Simulation summary

Compound, Symmetry, Method, Remark, Energy of formation [eV/atom]
InBAl2N4, P3m1, MACE-MPA-0 (machine-learned potential), -, -0.61
WSn2 intermetallic, Fddd, r2SCAN, -, 0.27
Ti8MoWNi6 intermetallic, I4/mmm, PBEsol, -, -0.30
MnCo3 intermetallic, P-6m2, rVV10, doubtful, 0.03
barium bismuth oxide (Ba3Bi4O9), R32, r2SCAN, doubtful: it includes the strain energy of another functional's geometry, -1.94
magnesium cadmium zinc sulfide (MgCd3Zn6S10), Pm, OFR2, doubtful: it includes the strain energy of another functional's geometry, -0.88
titanium tin platinum selenide (TiSn2PtSe8), P2/m, vdW-DF2, -, -0.45
lithium chromium telluride (LiCrTe2), R-3m, r2SCAN, -, -0.58
Ga7P2As2Sb3, R3m, r2SCAN, -, -0.31
CaMgO2 (calcium magnesium oxide), Pmmn, RPA@r²SCAN, -, -3.06
HfWSe4, P2/m, LDA, doubtful: it includes the strain energy of another functional's geometry, -0.75
TiTaCo4Ir2 intermetallic, Pmm2, PET-OMat-S (machine-learned potential), -, -0.39
RuCu2Al3 intermetallic, P-3m1, LAK, -, -0.43
Ru5NiCu4 intermetallic, P3m1, PBEsol, -, 0.20
barium calcium copper arsenide (BaCaCu2As2), P-3m1, HSE06, doubtful: it includes the strain energy of another functional's geometry, -0.94
Ge8S5SeTe2, P2/m, MACE-MPA-0 (machine-learned potential), -, -0.15
Co2Cu intermetallic, P-3m1, PBEsol, -, 0.07
RhBi2 intermetallic, C2/m, SevenNet-l3i5 (machine-learned potential), -, -0.20
chromium silicide (Cr5Si), P-3m1, PBEsol, -, -0.17
Ta3Ru2CN4, P3m1, PET-OMat-S (machine-learned potential), -, -0.33
magnesium cadmium mercury telluride (MgCd2HgTe4), P3m1, r2SCAN, -, -0.59
Ru3Ni7 intermetallic, C2/m, PBEsol, -, 0.13
PtNi5Al6 intermetallic, Cmmm, LDA, doubtful: it includes the strain energy of another functional's geometry, -0.75
HgSnBi2 intermetallic, I-42d, PBEsol, -, 0.13